Formula; System; Method; Total electron-impact ionization cross section at the peak [Å²]
gaseous C2F; name: fluoroethynyl radical; binary-encounter-Bethe (BEB) theory on Hartree-Fock orbitals with an ωB97M-V threshold; 4.21